Calculated properties

germanium (100) surface (2×1) whose dimers each carry one hydrogen atom and one OH group, with all the groups on the same side of the row, surface O atom (bonded to H and Ge, and to Hf of the adsorbate; 0.1 Å above the adsorbate-free surface's top heavy atom) beside the adsorbed product of the step O-H* + HfCl4 → O-HfCl3* + HCl, surface coverage 0.78 nm⁻²; r²SCAN on r²SCAN+rVV10 geometries (remark: the product may have lower forms); net Bader charge of the oxygen atom in the ground state: -1.30 e; final-state Bader charge of O, including the core-hole charge: -0.86 e
gas-phase oxygen transfer Ru(dmbd)(CO)2 + N2O → RuO(dmbd)(CO)2 + N2, dmbd: 2,3-dimethylbutadiene; ωB97X-D3(BJ); Hirshfeld atomic charge on ruthenium in reactant 1: 0.30 e; length of the reacting N–O bond in the second reactant: 1.18 angstrom; Mayer bond order of the reacting N-O bond in the second reactant: 1.74; second reactant's Hirshfeld charge on the reaction-site nitrogen atom: 0.22 e
a-In-Zn-O (cation ratio In:Zn = 5:1), O atom (bonded to 3 In and 1 Zn; 2.90 Å from the defect) at interstitial H (charge -1; as a hydroxyl; nearest metals Zn at 2.4 Å, Zn at 2.5 Å, In at 2.7 Å, In at 2.7 Å and In at 3.5 Å); DFT-r2SCAN (remark: such values missed their lab check; a learned potential made the glass; it may ionize in a larger cell; metals trap two of the electrons, and in HSE06 such forms are almost never as stable as charge +1; includes a lasting rearrangement of the glass); oxygen-17 quadrupolar coupling C_Q: -1.53 MHz; asymmetry ηQ of the quadrupole coupling tensor: 0.35
ordered Hf0.5Zr0.5O2 [P21], hydrogen interstitial, chemically ordered alloy; DFT-HSE06 (remark: this charge state isn't settled); nearest-neighbour H–Zr distance, charge state -3: 1.93 angstrom